First-principles data

crystal  symmetry  case  functional  CBM effective mass [m_e]  experiment
alpha-KHF2  I4/mcm  -  DFT (LDA)  0.56  -
3C-SiC  -  -2% uniaxial deformation along [110]  DFT (r2SCAN)  0.29  unstrained SiC (zincblende, F-43m): electron mass 0.31 m_e
B2PSb  R3m  -1.5% uniaxial deformation along [0001]  PBE+D3  0.32  -
BaCO3  R3m  +4.5% [0001] uniaxial strain, lateral dimensions fixed  PBE+D3(BJ)  0.83  -
ordered Sc0.25In0.25Al0.5N  P4mm  lattice parameters set to ScGaAl2N4 values  DFT-PBE  0.25  -
rock-salt LiCl  Fm-3m  +2.4% biaxial strain in the (001) plane  DFT-PBE  0.47  -
ordered NaBr0.5Cl0.5  P4/mmm  -  DFT (LDA)  0.33  -
sinoite (Si2N2O)  -  at p = 8 GPa  DFT (LDA)  0.49  -